Calculated properties

Pt$_{3}$Au [P4/mmm] by HSE06 (remark: doubtful: it includes the strain energy of another functional's geometry) -> ΔH$_{f}$ 0.02 eV atom⁻¹